{"compound": "Zr2Co2Cu", "space_group": "P4/mbm", "method": "PET-OMat-S (machine-learned potential)", "elastic constant C44 [GPa]": 48.38, "Poisson's ratio (Hill)": 0.397, "polycrystalline longitudinal sound velocity [km s⁻¹]": 4.803, "polycrystalline transverse sound velocity [km s⁻¹]": 1.983, "Debye temperature (elastic) [K]": 267.6}
{"compound": "Ag2CrO2", "space_group": "P-3m1", "system": "(10-10) surface, 10.1 Å film", "method": "PBEsol+U", "DOS near EF (about ±0.2 eV) [states/eV per atom]": 0.209, "near-EF spin polarization [%]": 66.03, "highest spin magnetic moment among all atomic sites [Bohr magnetons]": 2.923}
{"compound": "ScSbS3", "space_group": "P21/m", "method": "r²SCAN+rVV10", "cell volume per atom [Å^3/atom]": 23.3}
{"compound": "tetragonal intermetallic IrCo₂Al₃", "space_group": "P4/mmm", "system": "indium on the iridium site, 1 in 4", "method": "PBEsol", "length of lattice vector a [Å]": 2.900, "c-axis lattice parameter [Å]": 8.834, "average distance from the dopant site to its 14 nearest neighbors [Å]": 2.803, "atomic volume change ΔΩ/Ω0 [%]": 3.138}
{"compound": "monoclinic Zr₂IrP (zirconium iridium phosphide)", "space_group": "P2₁/m", "system": "(010) facet, 7.6 Å film", "method": "r²SCAN+rVV10", "electron work function [eV]": 3.82}
{"compound": "hexagonal Sc₃CuZn₃Si₂ (scandium copper zinc silicide)", "space_group": "P6̄2m", "system": "(101̄0) facet, 5.5 Å film", "method": "r2SCAN", "electron work function [eV]": 3.54}
{"compound": "orthorhombic intermetallic PdAu₁₄In", "space_group": "Amm2", "system": "neutral gold monovacancy (site 1 of 7), 32-atom cell, from the pure elements", "method": "PBEsol", "formation enthalpy [eV]": 0.54}
{"compound": "monoclinic NbSn₂ReSe₈ (niobium tin rhenium selenide)", "space_group": "Cm", "method": "r²SCAN+rVV10", "remark": "doubtful: it includes the strain energy of another functional's geometry", "mixing energy relative to Nb₃ReSe₈ and Sn₃ReSe₈ in the Cm structure [meV/atom]": 88.10}
{"compound": "monoclinic HfMoSn₂Se₈ (hafnium molybdenum tin selenide)", "space_group": "C2/m", "system": "nanosheet, 2 layers", "method": "r2SCAN", "remark": "not the ground state", "electron work function [eV]": 6.00}
{"compound": "monoclinic W₃P (tungsten phosphide)", "space_group": "C2", "system": "sulfur on the phosphorus site, 1 in 8", "method": "LDA", "DOS near EF (about ±0.4 eV) [states/eV per atom]": 0.611}
{"compound": "TiVCrMn", "space_group": "P4mm", "system": "W substituting for Mn, 1 in 8", "method": "r2SCAN", "DOS near EF (about ±0.4 eV) [states/eV per atom]": 1.133}
{"compound": "tetragonal Rb₂MoBr₅I", "space_group": "I4mm", "system": "neutral iodine on the bromine site (5-fold site), 36-atom cell", "method": "vdW-DF2", "DOS near EF (about ±0.4 eV) [states/eV per atom]": 0.415, "near-EF spin polarization [%]": 98.02, "total spin magnetic moment of the cell [Bohr magnetons]": 8, "highest spin magnetic moment among all atomic sites [Bohr magnetons]": 1.706}